When a sheet of Ga6Te3Se2S (+1% biaxial strain in its plane) is calculated with HSE06@PBE, the calculated energy gap is 2.11 eV.
We ran HSEsol on rhombohedral Sn3Si7 (space group #160) (ε_biax = -2.4% in the (0001) plane) and found that its calculated energy gap is 0.38 eV.